Formula, Symmetry, Case, Method, Remark, V/N [Å³ per atom]
Y2Co3RuSi4, "P-4m2, tetragonal", -, r2SCAN, doubtful, 15
ordered AlSb0.5As0.5, "Cmmm, orthorhombic", superlattice with 3/3 periodicity, r2SCAN+D4, -, 27
Ti2C, "P-3m1, trigonal", -, HSE06, -, 13
CuGeAsTe, "R3m, rhombohedral", -, PBEsol, -, 24
LaNiSnSi, "Cmcm, orthorhombic", -, PBEsol, -, 20
ordered TiSe0.5S0.5, "P-6m2, hexagonal", superlattice with 3/3 periodicity, r2SCAN, -, 16
Li2MnBr2Cl2, "Pmm2, orthorhombic", superlattice with 2/2 periodicity, PBEsol, -, 21
NbWC2, "Pmm2, orthorhombic", superlattice with 1/1 periodicity, r2SCAN, -, 11